{"compound": "LuAgTe2 (lutetium silver telluride)", "space_group": "P-421m, no. 113", "method": "r2SCAN+rVV10", "B_0 [GPa]": 51, "modulus of elasticity in shear [GPa]": 25, "tensile modulus [GPa]": 65}
{"compound": "Mo3O9·H2O", "space_group": "Cm, no. 8", "method": "r2SCAN", "enthalpy of formation [eV atom⁻¹]": -1.84}
{"compound": "RbK2CuSi4", "space_group": "Ama2", "method": "r2SCAN", "net spin moment [μB per atom]": 0.00}
{"compound": "Ta4Ni4GeSi3", "space_group": "Pm", "method": "r2SCAN, at 300 K with vibrations", "vibrationally corrected r²SCAN volume at 300 K [Å³/atom]": 13.54}
{"compound": "HfNI", "space_group": "Pmmn", "method": "r2SCAN+D4", "lowest hole effective mass in any crystal direction [m_e]": 0.18, "m_h* along the heaviest direction [m_e]": 1.78, "VB1–VB2 splitting at the VBM [eV]": 0.25, "average in-plane m_h* [m_e]": 0.32}
{"compound": "Heusler LuNi2Sn", "space_group": "Fm-3m", "method": "r2SCAN+rVV10", "net spin moment [μB per atom]": 0.00}
{"compound": "Ca2As (calcium arsenide)", "space_group": "I4/mmm, no. 139", "method": "r2SCAN+rVV10", "net spin moment [μB per atom]": 0.00}
{"compound": "AlPS4", "space_group": "I-4", "method": "optB86b-vdW", "net spin moment [μB per atom]": 0.00}
{"compound": "ZnBeB2O5", "space_group": "P21/c, no. 14", "method": "r2SCAN", "enthalpy of formation [eV atom⁻¹]": -2.46}
{"compound": "RaIrSb (radium iridium antimonide)", "space_group": "P213, no. 198", "method": "PBEsol", "enthalpy of formation [eV atom⁻¹]": -0.53}
{"compound": "PdAu2O4", "space_group": "Cmmm", "method": "r2SCAN, from the elastic constants", "polycrystalline longitudinal sound velocity [km/s]": 3.45, "transverse elastic wave velocity v_t of the polycrystalline material [km/s]": 1.75, "elastic Debye temperature [K]": 209}
{"compound": "NH3OF4", "space_group": "P1, no. 1", "method": "r2SCAN+rVV10", "volume per atom [Å³/atom]": 10.4}
{"compound": "Li2MgGa2", "space_group": "I41/amd", "method": "PBE", "enthalpy of formation [eV atom⁻¹]": -0.14}
{"compound": "Sc2Sn7", "space_group": "I-4m2", "method": "PBEsol", "computed energy gap [eV]": 0.00}
{"compound": "intermetallic Ti2Ga", "space_group": "P63/mmc, no. 194", "method": "r2SCAN+rVV10", "Ga EFG V_zz [10²¹ V/m²]": 2.01, "EFG asymmetry parameter η at Ga": 0.00, "⁶⁹Ga nuclear quadrupole resonance frequency [MHz]": 4.16, "⁶⁹Ga quadrupole coupling constant [MHz]": 8.32}
{"compound": "HfTaTe6 (hafnium tantalum telluride)", "space_group": "Pm, no. 6", "method": "r2SCAN+rVV10", "crystal density [g/cm^3]": 8.31, "ΔE vs. competing phases [meV per atom]": 41, "E_coh [eV atom⁻¹]": 4.27, "total DOS at the Fermi energy [per eV per atom]": 0.24}
{"compound": "CaZrMoH6", "space_group": "F-43m", "method": "r2SCAN", "volume per atom [Å³/atom]": 9.4}
{"compound": "AgPo2", "space_group": "Pa-3", "method": "r2SCAN", "net spin moment [μB per atom]": 0.00}
{"compound": "LaTcSiH", "space_group": "P4/nmm, no. 129", "method": "r2SCAN", "volume per atom [Å³/atom]": 17.3}
{"compound": "LaTcPO", "space_group": "P4/nmm, no. 129", "method": "PBEsol, Reuss's bound at 300 K", "B_R (300 K, PBEsol) [GPa]": 100}
{"compound": "half-Heusler LiCdSb", "method": "r2SCAN", "enthalpy of formation [eV atom⁻¹]": -0.40}
{"compound": "PbV2Cl6", "space_group": "R3", "method": "r2SCAN+rVV10", "enthalpy of formation [eV atom⁻¹]": -1.57}
{"compound": "CaHgSn2O6 (calcium mercury tin oxide)", "space_group": "Pmn21, no. 31", "system": "temperature: 300", "method": "Boltzmann equation in PET-MAD, on a structure that the potential relaxed and DFT didn't", "average lattice thermal conductivity at 300 K from the Boltzmann transport equation with a machine-learned potential [W/mK]": 2.69, "lattice thermal conductivity along the most conductive direction at 300 K from the Boltzmann transport equation with a machine-learned potential [W/mK]": 3.33, "phonon thermal conductivity κ_ph in the direction where it is lowest, from the Boltzmann equation with an ML potential at 300 K [W/mK]": 2.17, "ratio of maximum to minimum directional lattice thermal conductivity at 300 K from the Boltzmann transport equation with a machine learning interatomic potential": 1.53, "average lattice thermal conductivity without isotope scattering at 300 K from the Boltzmann transport equation with a machine-learned interatomic potential [W/mK]": 2.70, "MLIP-BTE average phonon linewidth normalized by frequency at 300 K [%]": 2.8}
{"compound": "NbRhSi (niobium rhodium silicide)", "space_group": "Pnma, no. 62", "method": "time-dependent LDA", "energy loss at the strongest EEL peak by time-dependent density functional theory [eV]": 22.4}
{"compound": "KCdAs (potassium cadmium arsenide)", "space_group": "P4/nmm, no. 129", "method": "r2SCAN+rVV10", "m_h* along the heaviest direction [m_e]": 43.41, "VB1–VB2 splitting at the VBM [eV]": 0.00, "minimum CB to CB+1 separation ΔE_min around the CBM [eV]": 0.26, "minimum energy spacing between the highest and second-highest valence bands near the band edge [eV]": 0.00, "magnitude of the exchange splitting of the conduction band edge [eV]": 0.00, "absolute VBM offset between spin channels [eV]": 0.00}
{"compound": "BaCuTe2 (barium copper telluride)", "space_group": "P4/nmm, no. 129", "method": "LDA", "net spin moment [μB per atom]": 0.00}
{"compound": "CsGaOI2", "space_group": "Pbcm, no. 57", "method": "r2SCAN", "crystal density [g/cm^3]": 4.42, "ΔE vs. competing phases [meV per atom]": 124, "E_coh [eV atom⁻¹]": 3.25}
{"compound": "K2SrP6", "space_group": "P6/mmm", "method": "r2SCAN+rVV10", "crystal density [g/cm^3]": 2.32, "ΔE vs. competing phases [meV per atom]": 27, "E_coh [eV atom⁻¹]": 3.42}
{"compound": "thallium gallium disulfide", "space_group": "I4/mcm, no. 140", "method": "HSE06", "volume per atom [Å³/atom]": 24.4}
{"compound": "La5Cu4P4O4Cl2", "space_group": "I4/mmm, no. 139", "method": "PBEsol, Reuss's bound at 300 K", "B_R (300 K, PBEsol) [GPa]": 82.4}
{"compound": "NdY2O3Br3", "space_group": "P-3m1", "method": "r2SCAN+rVV10", "remark": "4f moments left out", "net spin moment [μB per atom]": 0.00}
{"compound": "GdCo12B6", "space_group": "R-3m", "method": "r2SCAN", "modulus of elasticity in shear [GPa]": 118.8, "tensile modulus [GPa]": 301}